First-principles data

## alpha-Al2O3 [R-3c], Ta on Al's site, charge 0, spin 1, about C3 symmetry, nucleus: Al with 6 O at 1.84 to 1.98 Å, 3.57 Å from the atom with the most spin, mean of 3 alike
DFT-HSE06 results
remark: the sign means little, as η is near 1
quadrupole coupling eQVzz/h of ²⁷Al: 2.38 MHz
field-gradient asymmetry η: 0.98